| compound | space group | case | functional | remark | result |
|---|---|---|---|---|---|
| (111) surface of silicon with every outermost atom terminated by a single hydrogen atom | - | etch step (*Si)GeH2(OH) + HF(g) + H2O(g) → *SiH + GeH2F(OH)(g) + H2O(g) (HF breaking the last Ge-Si back bond, with H2O as the proton's relay), 1.15 nm² slab model | HSE06-D3(BJ)//r²SCAN+rVV10 | not checked against measurements; the reference surface relaxed to a lower form | combined adsorption energy E_ads of both molecules in the pre-reaction complex (negative if favourable) -0.93 eV; E(separated products) − E(separated reactants) -0.01 eV; final-state energy relative to the separated reactants (products still adsorbed) -0.56 eV; desorption energy E_des of both gas-phase products 0.56 eV |
| Co2Si | Pnma, orthorhombic | randomly distributed substitutional Co on Si sites, defect concentration 19% on the Si sublattice, 6.2 per 100 sites overall, FM starting configuration, frozen lattice, orientationally averaged | r²SCAN + Kubo-Greenwood on PBEsol geometries | may be somewhat high, as the method gives the perfect crystal a resistivity too; unreliable and perhaps mostly an artifact, as the method gives even the perfect crystal a sizable resistivity; the host has few or slow carriers, so it may be off severalfold; functionals differ widely on it; any ferromagnetism of this host is weak, and may not be real; this functional tends to overestimate metals' moments | spin-resolved residual resistivity for spin aligned with the starting magnetization 84 μΩ cm; spin-down residual resistivity (spin antiparallel to the initial moments) 400 μΩ cm |
| corundum (Al2O3) | - | carbon atom occupying an aluminum lattice site paired with an yttrium atom occupying an aluminum lattice site, charge +2, spin 1/2, about C1 symmetry, nucleus: O with 3 Al at 1.82 to 2.01 Å, with the most spin | DD-PBE0 on HSE06 geometries | - | ¹⁷O isotropic hyperfine coupling constant -51.7 MHz; ¹⁷O anisotropic HFCC A_aniso (A∥ = A_iso + 2A_aniso) -114 MHz; ¹⁷O quadrupolar coupling constant CQ -12.0 MHz; Voronoi spin population of the atom 0.717 electrons |
| bare W2N(001) crystallizing in the tetragonal β-Mo2N type | - | ordered monolayer of the thiol C10H5F17S (R-SH → RS* + ½ H2, R = 1H,1H,2H,2H-perfluorodecyl), 2.18 molecules/nm², 2 per cell | optB88-vdW on rev-vdW-DF2 geometries | not checked against measurements; noisy by about 0.05 eV | work function of the bare surface 4.24 eV |
| amorphous HfO2 with 6.7 F per nm² | - | O atom (bonded to C, and to Hf of the surface; accepting an H bond from O) of intact adsorbed hexafluoroacetylacetone (enol), coverage 0.84 per nm² | r²SCAN+rVV10 | one small patch, and a learned potential made the glass; the surface is metastable, as it has a lower form; a bond of the surface opens | d(O–C) 1.36 angstrom; O–Hf bond length to the surface 2.07 angstrom; length of the hydrogen bond accepted from oxygen, measured between H and the acceptor 1.82 angstrom; z coordinate relative to the highest non-hydrogen atom of the slab without adsorbate -1.5 angstrom |
| interstitial Ga near the interface of amorphous SiO2 on amorphous InGaZnO4 (model 2) | - | 0.5 Å into the amorphous InGaZnO4 from interface 2, bonded to 5 O at charge +3, bonded to 1 In + 3 O at charge +1 | hybrid DFT (HSE06) | one site in one model; a metastable level; the glass itself may hold the carrier; includes a wider rearrangement of the stack; the defect moves or rebonds away from this site; not converged with the cell's size; this method missed its lab check; includes rebonding | charge transition level above the a-InGaZnO4 VBM for +2 → +1, at the fixed geometry of the initial charge state 3.14 eV; relaxation energy after the vertical transition from charge +2 to +1 1.28 eV; charge transition level above the a-InGaZnO4 VBM for +1 → +2, at the fixed geometry of the initial charge state 0.13 eV; relaxation energy after the vertical transition from charge +1 to +2 1.73 eV; ΔQ (+2/+1) 23.4 amu^½ Å |
| the aqueous oxidation of the Si-Ge bond of SiH3-GeH3 (a cluster model of SiGe) by peracetic acid with HF | - | 3 further explicit waters, etchant at 1 mol/L, its parts already together, one-step oxidation | ωB97M-V/SMD//B3LYP-D4 | this method missed its lab check | ΔG of the reactant complex vs. separated reactants (25 °C) 26.6 kJ/mol; ΔGTS relative to separated reactants, Si-O formation, Ge-O formation, Si-Ge scission, O-O scission and transfer of 2 H, 25 °C 118.4 kJ/mol; G(product complex) − G(separated reactants) at 25 °C -409.2 kJ/mol |
| N2(ads) → 2 N(ads) on Mo(321) covered with 12.6 NH nm⁻² | - | lateral cell area: 1.11 nm² | RPBE//rev-vdW-DF2 | the barrier may be too high, as the path starts above the reactants' lowest state; the layer rearranges into a higher form than its reference, and a lower one may exist; any barrier to entering the layer is left out | apparent activation energy relative to the gas-phase reactant 0.71 eV |
| H transfer from adsorbed H2O to the surface, leaving adsorbed OH, on Ir(111) already bearing 1.9 MeCp ligands per square nanometer | - | lateral cell area: 1.61 nm² | harmonic transition-state theory on r²SCAN+rVV10//rev-vdW-DF2 | the same calculation in rev-vdW-DF2 missed its lab check on clean surfaces' barriers | log10(kf/s⁻¹) at 200 °C 5.5; log10(kf/s⁻¹) at 300 °C 6.4; log10(kf/s⁻¹) at 400 °C 7.1; log10 of the site-normalized backward rate constant in s⁻¹ at unit coverages, 300 °C 7.1 |
| single Se atom on freestanding graphene with one O-substituted nanopore (six-carbon ring removed, all 6 rim C atoms replaced) | - | - | rev-vdW-DF2 on r²SCAN+rVV10 geometries | barely checked against measurements | binding energy at the most stable site (relative to the free atom, positive if bound) 1.36 eV |
| (101) surface of α-cristobalite SiO2 with 4.9 Q³ silanols/nm² | - | loss peak (mostly the bend of OH bonded to Hf and Si) in the infrared difference spectrum (after less before, reacting groups only, field normal to the surface, 20 cm-1 line width) of the step O-HfCl3* + HCOOH → O-HfCl2(O2CH)* + HCl (earlier: HfCl4 binds at O-H and loses Cl as HCl), A_cell = 1.6 nm² | r²SCAN+rVV10 | such values missed their lab check in r2SCAN+rVV10; the product may have lower forms | harmonic frequency 1138 cm⁻¹ |
| Rh | Fm-3m, cubic | randomly distributed substitutional As on Rh sites, 2.9 defects per 100 lattice sites | DFT (PBEsol) | - | typical nearest-neighbor distance d(As–As) 4.18 angstrom; typical nearest-neighbor distance from As to Rh 2.62 angstrom; typical nearest-neighbor distance d(Rh–Rh) 2.66 angstrom |
| the third transition state in the aqueous cleavage of the B-N bond of B(NH2)2-NHB(NH2)2 (a cluster model of boron nitride) by H3PO4 | - | 3 further explicit waters, etchant at 1 mol/L, associative path; at this point: H transfer | ωB97M-V/SMD//B3LYP-D4 | - | B-N WBO (bond to leaving group) 0.70; IAO charge on the central B atom 0.79 e; leaving-nitrogen IAO charge -0.70 e |
| monoclinic Ga2O3 | - | sulfur atom occupying an oxygen lattice site paired with a zinc atom occupying a gallium lattice site, charge +3, on the Ga site with 6 O at 1.94 to 2.08 Å and the O site with 4 Ga at 1.87 to 2.07 Å, atom: Zn with 4 O at 1.86 to 2.23 Å and 1 S at 2.31 Å, part of the defect | r²SCAN ΔSCF | such values missed their lab check, which had only other elements | Zn 2p XPS chemical shift vs. Zn on the Ga site (q = -1) 2.20 eV; initial-state contribution to the Zn 2p core-level shift relative to substitutional Zn on the Ga site in charge state -1 2.84 eV; final-state component of the Zn 2p CLS (vs. Zn_Ga with q = -1) -0.64 eV |
| [Mn(C2H3N3)(H2O)5]²⁺ + C2H3N3 ⇌ [Mn(C2H3N3)2(H2O)4]²⁺ + H2O in water | - | ligand, in any protonation state: 1,2,4-triazole | ωB97M-V/SMD//B3LYP-D4 with 12 explicit outer waters | this method missed its lab check; the method's mean absolute error on like measurements is 2.5 log units | decadic logarithm of the complexation constant at 25 °C 1.0; ΔG°_rxn(25 °C) -5.6 kJ/mol |
| AlNb3 | Pm-3n, cubic | self-supporting film (orientation (100), thickness 0.46 nm), thickness: 3 atomic layers, termination: Al/Nb on each face, T = 300 K, J ∥ more conductive in-plane <100> axis | PBEsol on rescaled r²SCAN geometries | not checked against measurements; functionals differ widely on its moments | conductance per unit width in the ballistic limit 4.63 G₀/nm; area-normalized ballistic conductance 0.795 ×10¹⁵ S/m²; ballistic conductance per area normalized to the bulk value 0.822; (σ/τ)/(σ/τ)_bulk at equal constant τ 1.01; majority-spin ballistic conductance fraction G_maj/(G_maj + G_min) 59 % |
| zinc-blende GaAs | F-43m | Ga on As's site next to Si on As's site, charge +1, spin 1, about Cs symmetry, nucleus: Ga with 3 Ga at 2.55 to 2.59 Å, part of the defect and with the most spin | PBEsol on HSE06 geometries | the ground state is unsure; a mean over unlike nuclei or directions; not a gapped ground state in this method | Voronoi spin population of the atom 0.408 electrons |
| amorphous In-Ga-Zn-O (In:Ga:Zn = 1:1:2) | - | O atom (of a hydroxyl; neighbours Ga at 1.87 Å (which has 4 O), In at 2.16 Å (5 O); H at 1.006 Å; 1.01 Å from the defect) at interstitial H (charge +1; as a hydroxyl; nearest metals Ga at 2.5 Å, Zn at 2.6 Å, Ga at 2.7 Å, In at 2.7 Å and In at 2.8 Å) | r²SCAN with a full core hole | such values missed their lab check; a learned potential made the glass; includes a lasting rearrangement of the glass | O K-edge XAS onset shift vs. the same atom in the defect-free structure 1.49 eV; ΔE_centroid (O K-edge XAS, relative to the same atom without the defect) 1.20 eV |
| the gas-phase ligand exchange HfF4 + BBr3 → HfBrF3 + BBr2F | - | - | PW6B95-D3(BJ)//ωB97X-D3(BJ) | not checked against measurements | enthalpy of reaction at 298 K -47.8 kJ/mol |
| alpha-quartz GeO2 | - | titanium atom occupying a germanium lattice site, charge +1, spin 1/2, about C1 symmetry, nucleus: Ti with 4 O at 1.76 to 1.99 Å, part of the defect, 1.99 Å from the atom with the most spin | hybrid DFT (HSE06) | transition-metal guests' couplings missed their lab check; a lower, rearranged state exists; much of the isotropic part may be the PAW potential's error; the orbital term is left out, and may be large | isotropic part of the ⁴⁷Ti hyperfine tensor 6.63 MHz |
| zinc-blende SiGe | F-43m | Y on Si's site, an ordered alloy, charge 0, spin 1/2, about Cs symmetry, nucleus: Y with 4 Ge at 2.73 to 2.82 Å and 1 Si at 3.33 Å, part of the defect, 2.82 Å from the atom with the most spin | DD-PBE0 on HSE06 geometries | sensitive to the k-mesh | Voronoi spin population of the atom 0.076 electrons |
| cubic diamond (C) | - | substitutional magnesium paired with substitutional tin, charge -1, spin 1/2, about C1 symmetry, nucleus: C with 4 C at 1.45 to 1.55 Å, 4.37 Å from the atom with the most spin | r²SCAN on HSE06 geometries | - | Voronoi spin population of the atom 0.014 electrons |
| the reaction 28/5 CuAl(s) + [CuCl]4(g) → 16/15 Cu9Al4(s) + 4/3 AlCl3(s) | - | - | r²SCAN+rVV10//rev-vdW-DF2 | this method missed its lab check, putting depositions too far uphill | reaction energy (electronic) -7.50 eV; Gibbs reaction energy at 200 °C, all gases at 1 bar each -6.22 eV; Gibbs reaction energy at 300 °C, all gases at 1 bar each -5.97 eV; Gibbs reaction energy at 400 °C, all gases at 1 bar each -5.73 eV |
| amorphous In-Ga-Zn-O (In:Ga:Zn = 5:1:3) | - | H atom (neighbours In at 1.77 Å (which has 4 O), In at 2.00 Å (5 O); nearest O at 2.24 and 2.40 Å) at interstitial H (charge -1; as H on metal; nearest metals In at 1.8 Å, In at 2.0 Å, Zn at 2.5 Å, Zn at 2.7 Å and In at 2.9 Å) | DFT (r2SCAN) | such values missed their lab check, which had only other elements; a learned potential made the glass; usually not the lowest form at this charge | ²H C_Q 0.056 MHz; asymmetry parameter η of the electric field gradient tensor 0.31 |